H interstitial near the interface of pseudomorphic In0.5Ga0.5As with InP(001), 3.1 Å into the In0.5Ga0.5As from interface 1, bonded to 1 As at charge +1, bonded to 1 Ga at charge -1, Fermi level at the VBM of In0.5Ga0.5As, against H2 molecules
functional: r²SCAN
remark: one site in one model; not checked against measurements
formation energy, charge state +1: 0.80 eV
formation energy, charge state 0: 1.62 eV
formation energy, charge state -1: 1.83 eV

dimerized (100) surface of Si0.5Ge0.5 with (2×1) periodicity and one hydrogen atom adsorbed on each dimer atom, surface Si atom (bonded to Si and 2 Ge, and to Si of the adsorbate; 0.1 Å below the adsorbate-free surface's top heavy atom) beside the adsorbed product of the step Si-H* + Si2Cl6 → Si-Si(SiCl3)Cl2* + HCl (SiCl3 = trichlorosilyl), coverage = 0.82/nm2
functional: HSE06 ΔSCF on r²SCAN+rVV10 geometries
remark: its lab check passed, but had no case like this; one random arrangement of the alloy; the product may have lower forms
BE(Si 2p3/2) relative to E_vac of the surface prior to adsorption (single-line experimental calibration): 104.17 eV
XPS chemical shift of Si 2p3/2 from the substrate component: 0.17 eV

amorphous InGaZnO4 with 6.9 OH per nm², surface O atom (bonded to H and Ga, and to Zn of the adsorbate; donating an H bond to O; level with the adsorbate-free surface's top heavy atom) beside intact adsorbed ZnEt2, coverage 0.43 per nm²
functional: HSE06 ΔSCF on r²SCAN+rVV10 geometries
remark: its lab check passed, but had no case like this; one small patch, and a learned potential made the glass; the surface is metastable, as it has a lower form
BE(O 1s) relative to E_vac of the surface prior to adsorption (single-line experimental calibration): 536.72 eV
XPS chemical shift of O 1s from the substrate component: 2.19 eV

interstitial W atom in organosilicate glass (SiCOH) with 25% CH2 bridges, charge: 0, configurational average over supercells
functional: r²SCAN+rVV10 on r²SCAN geometries
remark: not checked against measurements; the glass is a bond-switching model; an electronic state is unsure; a saddle is unconfirmed; a lower path may be missing
activation barrier for moving 10 Å from the ground-state site: 3.77 eV

niobium nitride (Nb2N) in P-31m, solute Ga atoms, rich limits from the elemental reference phases or the onset of spontaneous vacancy formation, neglecting secondary compound phases
functional: optB86b-vdW on r²SCAN geometries
remark: the same calculation in r2SCAN missed its lab check
Q (V_Nb mechanism, equilibrium, Nb-rich, from the most stable site): 5.80 eV
equilibrium Ea for Nb-vacancy-assisted diffusion from the ground-state site, N-rich: 4.23 eV

a-InGaZnO (In:Ga:Zn = 1:4:1), O atom (bonded to 3 Ga; 2.75 Å from the defect) (the higher in coupling of 2 such) at interstitial H (charge -1; as H on metal; nearest metals Ga at 1.7 Å, Zn at 1.8 Å, Ga at 2.8 Å, Ga at 3.0 Å and Ga at 3.1 Å)
functional: LAK on r²SCAN geometries
remark: such values missed their lab check; a learned potential made the glass; usually not the lowest form at this charge
¹⁷O C_Q: 4.15 MHz

gas-phase oxidative addition of CH4 to IrH(PF3)3 to form IrH2(CH3)(PF3)3
functional: ωB97M-V//ωB97X-D3(BJ)
remark: this method missed its lab check on activation energies
activation enthalpy at 298 K relative to the separated reactants on the singlet surface: 44.5 kJ/mol

Al2O3(1-102) (α phase) with a hydroxylated surface of 4.1 terminal and 4.1 bridging OH per square nanometre, etch step *Al + *OH + HF(g) + H2O(g) → *Al-F + H2O(g) + H2O(g) (HF turning OH into H2O, with H2O as the proton's relay), periodic slab with a lateral area of 1.22 nm²
functional: RPBE//r²SCAN+rVV10
remark: not checked against measurements; a higher saddle may lie on the way; the barrier may be largely the molecule's release from another site; the saddle covers only a later part of the step; the saddle covers only part of the step
activation energy of the reverse reaction starting from the adsorbed products: 1.95 eV

Rh(100) surface carrying 0.9 adsorbed fluorine atoms per nm², with no termination before adsorption, lateral cell area of 1.15 nm²
functional: r²SCAN+rVV10
remark: its electronic state is in doubt
q_F from Bader charge analysis, averaged over added F with 2 Rh in the first coordination shell: -0.64 e
average F-Rh distance for added F with 2 bonded Rh neighbors: 2.086 Å

hydroxylated (0001) surface of wurtzite-type ZnO, bearing 5.6 bridging OH groups per square nanometre, reaction O-SnMe3* + H2O → O-SnMe2(OH)* + CH4 (co-reactant's ligand exchange; following O-H* + SnMe4 → O-SnMe3* + CH4; the grafted Sn is bonded to one O of the surface), 1.08 nm² slab cell
functional: r²SCAN+rVV10
remark: the polar slab has an unscreened field
zero-point correction to E_ads before reaction: 0.15 eV
difference in zero-point energy between the separated products and the separated reactants (products minus reactants): 0.04 eV

initially bare GaN(10-10), after adsorbing 2.0 Cl per nm², reaction Cl(g) → Cl(surface), 0.99 nm² cell
functional: HSE06//r²SCAN+rVV10
remark: not checked against measurements
average ΔE of reaction over the coverage range from zero to the present coverage: -2.75 eV

h-BN in P63/mmc, Mg on B's site next to Mg on B's site, at the measured lattice, charge -2, atom: N with 2 B at 1.41 to 1.54 Å and 2 Mg at 1.95 to 2.00 Å, part of the defect
functional: r²SCAN ΔSCF
remark: such values missed their lab check
binding-energy shift of the N 1s photoemission peak from its position in the defect-free material: -3.87 eV
initial-state contribution to the N 1s core-level shift relative to the perfect crystal: -3.65 eV
core-hole screening component of the nitrogen 1s XPS chemical shift vs. the defect-free crystal: -0.22 eV

uncoated TiN(100) substrate, ordered monolayer of the alcohol C12H26O (R-OH → RO* + ½ H2, R = dodecyl)
functional: r²SCAN+rVV10 on rev-vdW-DF2 geometries
remark: not checked against measurements; a small difference, which magnifies errors
differential reaction energy per molecule from 3.20 to 3.74 molecules/nm² (negative = favorable): -2.3 eV
differential reaction energy per molecule from 3.74 to 4.48 molecules/nm² (negative = favorable): -2.3 eV

gaseous InMe2(Me-amd), name: (N,N'-dimethylacetamidinato)dimethylindium
functional: G0W0@ωB97X-D3(BJ)//ωB97X-D3(BJ)
electron binding energy of occupied level 1, numbered downward from the highest with degenerate levels taken together: 7.8 eV

amorphous oxide of Ga and Zn in the atomic ratio 5:1, O atom (of a hydroxyl; neighbours Ga at 1.86 Å (which has 4 O), Ga at 1.90 Å (5 O); H at 0.983 Å; 0.98 Å from the defect) at interstitial H (charge +1; as a hydroxyl; nearest metals Ga at 2.4 Å, Ga at 2.6 Å, Ga at 2.6 Å, Ga at 2.8 Å and Ga at 3.4 Å)
functional: LAK with a full core hole on r²SCAN geometries
remark: such values missed their lab check; a learned potential made the glass; includes a lasting rearrangement of the glass
O K-edge XAS onset shift vs. the same atom in the defect-free structure: 1.53 eV
O K-edge XANES centroid shift (same atom, with defect minus without): 0.99 eV

Ca,Nb co-doped antipolar orthorhombic Pbca ZrO2 with 6.25% Ca and 12.5% Nb on the cation sites, cell and ions relaxed to zero stress, single Zr26Nb4Ca2O64 SQS cell
functional: r²SCAN+rVV10
effective CN of O: 3.3
average length of bonds to O: 2.132 Å